{"compound": "Au2In3", "space_group": "P-3m1", "method": "PBEsol", "density of electronic states g(E) within roughly 0.4 eV on either side of the Fermi level [states/eV per atom]": 0.351}